First-principles data

r2SCAN predicts that β-Ga₂O₃:Nb (C2/m, [Nb] = 9.5×10²⁰ cm⁻³, on 2.5% of Ga sites) (ordered neutral dopants, site CN = 6 (O neighbors), undoped-host lattice (r2SCAN), site sym. m, w/o SOC) (remark: not checked against measurements; dopant states pin the Fermi level, so the carrier count is an estimate) has a penetration of the Fermi level into the rigid conduction band of the undoped host filled with as many electrons of 0.754 eV and a DOS(EF) of the pristine host under equivalent rigid-band electron doping of 1.2e+21 per eV per cm³. transition-state theory on rev-vdW-DF2//r2SCAN+rVV10 predicts that the reaction Mo(CO)6 → Mo(CO)5* + CO at a full inhibitor layer of trichloro(propyl)silane (bound by Si(nPr)Cl3 + H* → SiC3H7Cl2* + HCl; 2.7 per nm²), less one molecule per cell, on OH-terminated amorphous Al₂O₃ (7.2 OH nm⁻²) (1.11 nm² supercell, gas pressure 10 Pa) (remark: not checked against measurements; an unconfirmed saddle; one patch of a glass that a learned potential made; the slab has a lower form; with estimated vibrations) has an Arrhenius Ea of the reaction from the adsorbed state at 250 °C of 1.51 eV, a log10 of the rate constant from the adsorbed state in s⁻¹ at 250 °C of -2.8, a common logarithm of the rate coefficient for the reverse process (per second) at 250 °C of 7.4 and a log10 of the reaction probability at 250 °C of -13.8. RPBE//rev-vdW-DF2 predicts that the reaction cyclo[C(CH2CH3)CH2CH2CHCH]* → EtCpH* + H* on Al/Co-terminated CoAl(110) (EtCpH: 1-ethylcyclopentadiene) has a forward activation barrier from the adsorbed reactant of 0.59 eV. HSE06 predicts that a-In-Ga-Zn-O (In:Ga:Zn = 1:2:1) containing an H_i defect (171-atom model no. 3, EF = E_CBM, chemical potential from ½H₂) (remark: a learned potential made the glass; the activation energy is too high, to judge by measurements) has a formation energy of the most stable site plus percolation barrier for migration, charge +1 of 0.61 eV. rev-vdW-DF2 gives Nb(CH₃)₃(a) → Nb(CH₃)₂(a) + CH₃(a) at the Si-terminated NbSi₂(101̄2) surface (remark: this method missed its lab check; the surface itself rearranges; an earlier saddle may be higher; only an estimate, as no saddle converged) a forward activation barrier from the adsorbed reactant of 0.22 eV. PBE0-D3(BJ)//ωB97X-D3(BJ) predicts that the gas-phase ion-pair formation e⁻ + cyclopentanone → C5H7O⁺ (SMILES O=C1[CH]CCC1) (rearranged) + H⁻ + e⁻ (remark: not checked against measurements) has a thermodynamic threshold (T = 0 K) of 10.87 eV. r2SCAN-D4/SMD//B3LYP-D4 gives the aqueous cleavage of the Si-N bond of Si(OSi(OH)3)(OH)2-NHSiH3 (a cluster model of nitride with silica on it) by acid hydrolysis with H3O⁺ (3 further explicit waters, etchant at 1 mol/L, associative path) (remark: this method missed its lab check; ωB97M-V's Si-N barriers are far below those from measured etch rates) an activation free energy at 25 °C (largest rise from the reactants or any earlier minimum) of 34.1 kJ/mol and a log10 of the Eyring rate constant per bond (s⁻¹) at 25 °C and 1 M etchant of 6.8. CCSD(T)//ωB97X-D3(BJ) gives the gas-phase dissociative electron attachment e⁻ + ZrMeCl3 → ZrMeCl2 + Cl⁻ (remark: not checked against measurements) a thermodynamic threshold (T = 0 K) of 1.60 eV.